mBJ run on Cd2Zn3S5 (R3m), -3% biaxial strain in the (11-20) plane, other dimensions held finished: electron effective mass = 0.27 m_e
revPBE run on Ga6P5As (P-4m2) (remark: doubtful) finished: electron effective mass = 0.31 m_e
LDA run on WMoSe2Te2 (P-6m2), +2.4% biaxial strain in the (0001) plane (remark: doubtful: the gap is so narrow that the bands may be inverted) finished: electron effective mass = 0.61 m_e
GGA-PBEsol run on aluminium tantalate (P2_1) finished: electron effective mass = 2.26 m_e
GGA-PBE run on iron(III) chloride, 2D sheet finished: electron effective mass = 2.25 m_e
GGA-PBE run on ordered Si0.5Sn0.5 (R3m), -2% biaxial strain parallel to (0001) (remark: doubtful) finished: electron effective mass = 0.21 m_e
GGA-PBE run on SrSnO2 (P2_1/m), [001], [010] shear strain component = +0.75% finished: electron effective mass = 0.97 m_e
r²SCAN run on Y3BiO4Se2 (Amm2), +1% biaxial strain in the (010) plane, other dimensions held finished: electron effective mass = 0.95 m_e
r²SCAN run on MgZnSe2 (P3m1) finished: electron effective mass = 0.16 m_e
r²SCAN run on SrCaHfPbO6 (F-43m) finished: electron effective mass = 0.34 m_e
rSCAN run on cubic perovskite lead metastannate (Pm-3m) finished: electron effective mass = 0.25 m_e
r2SCAN+rVV10 run on TaVO5 (P2/m), at 20 GPa (remark: doubtful) finished: electron effective mass = 0.69 m_e